compound & case & functional & remark & result \\
\hline
amorphous-phase InGaZnO4 & O atom (bonded to 2 Ga and 1 Zn at 1.84 to 1.97 Å), quenched, defect-free, sample ID 2 & HSE06 on r²SCAN geometries & such values missed their lab check; a learned potential made the glass & C_Q(¹⁷O) -4.96 MHz \\
amorphous WO3 with 4.1 OH per nm² (a model of tungsten's native oxide) & reaction [C5H13O2Si]* + Ru(tmm)(CO)3 → [C5H13O2Si]Ru(tmm)(CO)2* + CO (Ru(tmm)(CO)3 = tricarbonyl(trimethylenemethane)ruthenium) at a full inhibitor layer of trimethoxy(propyl)silane (bound by Si(nPr)(OMe)3 + H* → SiC5H13O2* + CH4O; 2.0 per nm²), less one molecule per cell,, 1.46 nm² cell & optB88-vdW//r²SCAN+rVV10 & not checked against measurements; one patch of a glass that a learned potential made & reaction energy from the separated reactants to the adsorbed products 0.51 eV; ΔE, separated reactants → separated products 0.82 eV \\
interstitial oxygen in a stack of amorphous Al2O3 sandwiched between Pt(111) electrodes & 3.9 Å deep in the electrode from interface 1, areal density 9.9×10¹³ cm⁻² & DFT-PBEsol & one site in one model; includes a wider rearrangement of the stack; not checked against measurements & ΔEf at the gate-electrode Fermi level, O2 molecules as reference 1.06 eV \\
amorphous gallium zinc oxide with an atomic Ga:Zn ratio of 1:5 & O atom (neighbours Zn at 1.83 Å (which has 3 O), Zn at 1.90 Å (4 O), Zn at 1.94 Å (4 O); 2.76 Å from the defect) at an O vacancy holding one H (charge +1; as H on metal; the missing O was bonded to 1 Ga and 2 Zn; nearest metals Ga at 1.9 Å, Zn at 2.0 Å, Zn at 2.6 Å, Zn at 2.8 Å and Zn at 2.9 Å) & DFT-r2SCAN & such values missed their lab check; a learned potential made the glass; includes a lasting rearrangement of the glass & C_Q(¹⁷O) 4.30 MHz; ηQ 0.58 \\